At the DFT (r2SCAN) level, orthorhombic SrZrO3 [Pnma, no. 62] shows a lattice constant a of 5.839 Å, a lattice constant b of 8.209 Å, a lattice constant c of 5.794 Å, a density of 5.425 g/cm³, a mean distance to the nearest neighbour of 2.184 Å and a shortest distance from Sr to its first shell of neighbours of 2.521 Å. In experiments on SrZrO3 (Pnma), a = 4.1 Å (perovskite, on the paper's own axes) and the density is 5.45 g/cm³.
At the DFT (r2SCAN) level, orthorhombic Ba4SeS2Te [Pmmm, no. 47] shows a lattice constant a of 4.697 Å, a lattice constant b of 6.675 Å, a lattice constant c of 9.419 Å, a density of 4.611 g/cm³, a mean distance to the nearest neighbour of 3.287 Å and a shortest distance from S to its first shell of neighbours of 3.298 Å.
At the DFT (r2SCAN) level, B2 CoGa [Pm-3m, no. 221] (+3% equibiaxial strain in (111)) shows a lattice constant a of 2.886 Å, a density of 8.897 g/cm³, a mean distance to the nearest neighbour of 2.423 Å, a shortest distance from Ga to its first shell of neighbours of 2.423 Å, a longest distance from Ga to its first shell of neighbours of 2.525 Å and a strain normal to the (111) plane of -1.609 %. In the lab, unstrained CoGa (CsCl type, Pm-3m) shows a = 2.88 Å.
At the hybrid DFT (HSE06) level, monoclinic NaLi3B2F10 [C2/m, no. 12] (-0.5% equibiaxial strain in (001)) shows a lattice constant a of 12.84 Å, a lattice constant b of 5.325 Å, a density of 2.412 g/cm³, a mean distance to the nearest neighbour of 1.609 Å, a shortest distance from F to its first shell of neighbours of 1.392 Å and a longest distance from F to its first shell of neighbours of 1.965 Å.